First-principles data

Calculations on CsOsF₆ (caesium hexafluoroosmate(V)) [R3̄m] (+2.4% shear strain between [1-100] and [11-20]) with r2SCAN+D3(BJ) yield a net magnetic moment μ of 0.38 Bohr magnetons per atom.
Calculations on Zr6Cr3Ir2Au [Cmmm] with TM yield a net magnetic moment μ of 0.23 Bohr magnetons per atom.
With r2SCAN, we obtain for TaRuNi4 [F-43m] a net magnetic moment μ of 0.30 Bohr magnetons per atom.
With SCAN, we obtain for FeCu3C6N6 [P-31m] a net magnetic moment μ of 0.06 Bohr magnetons per atom.
Calculations on NiP₂O₆ (nickel(II) metaphosphate) [C2/m] (on the lattice of NiV2O6) with PBEsol+U yield a net magnetic moment μ of 0.22 Bohr magnetons per atom.
With LDA (VWN), we obtain for YMoGe [P4/nmm] a net magnetic moment μ of 0.00 Bohr magnetons per atom.
With r2SCAN, we obtain for Co₇Ge [Fm3̄m] a net magnetic moment μ of 1.49 Bohr magnetons per atom.
Calculations on Ti₃Au₂Pb [P4/mmm] with PBEsol yield a net magnetic moment μ of 0.17 Bohr magnetons per atom.